Within TM, Cr replacing Ti (Cr_Ti) in AlB2-type titanium diboride (space group P6/mmm, hexagonal) (25% Cr-doped) is found to have a density of states within about 0.4 eV of the Fermi level of 0.262 states/eV per atom, a spin polarisation near the Fermi level of 15.78 %, a net spin moment of the cell of 1.415 μB and a largest spin moment on one atom of 1.465 μB. La3Sn4Bi (space group I4/mcm) was studied in r2SCAN-L, where its density of states within about 0.4 eV of the Fermi level equals 0.566 states/eV per atom. Sc₆BSe₅ (space group C2/m, monoclinic) was studied in DFT-LDA, where its density of states within about 0.4 eV of the Fermi level equals 0.453 states/eV per atom. Within OFR2, N replacing C (N_C) in Ta₂AlC MAX phase (space group P6₃/mmc, hexagonal) (site fraction 1/8) is found to have a density of states within about 0.4 eV of the Fermi level of 0.326 states/eV per atom. Ca replacing Y (Ca_Y) in Y-Pb compound YPb₃ (space group Pm3̄m, cubic) (12.5% Ca-doped) was studied in DFT (PBEsol) (remark: doubtful), where its density of states within about 0.4 eV of the Fermi level equals 0.539 states/eV per atom. Within hybrid DFT (HSE06), Mo substituting for Ta (site 1 of 3) in Ta5In (space group C2/m) (1 in 20) is found to have a density of states within about 0.4 eV of the Fermi level of 0.608 states/eV per atom. Co replacing Ir (Co_Ir) in Sc-Ir compound Sc₂Ir (space group Fd3̄m, cubic) (site fraction 1/8) was studied in DFT (PBEsol), where its density of states within about 0.4 eV of the Fermi level equals 0.819 states/eV per atom. Within r2SCAN+SOC, Sn substituting for In (site 1 of 4) in In4GaAlSb6 (space group C2) (12.5% Sn) is found to have a density of states within about 0.4 eV of the Fermi level of 0.388 states/eV per atom.